Compound, Symmetry, Method, ΔHf [eV/atom]
Ca5Si2N6, No. 15, r²SCAN, -1.35